Simulation summary

[DFT (PBEsol)] Mo6InAs (space group Pm-3): density of states within about 0.4 eV of the Fermi energy = 0.524 states/eV per atom
[PET-OMat-S+D3(BJ) (machine-learned potential)] zincblende CdS (110) surface (space group F-43m), 18.8 Å film: γ_surf = 0.56 J/m^2
[MACE-MPA-0 (machine-learned potential)] ordered Sc0.6Al0.4N (100) surface (space group C2/m), 13.3 Å film: γ_surf = 2.67 J/m^2
[hybrid DFT (HSE06)] InGaSeTe (space group P3m1): calculated widest DOS gap near the Fermi level EF = 0.441 eV, calculated energy separation between the highest filled and lowest empty states = 0.441 eV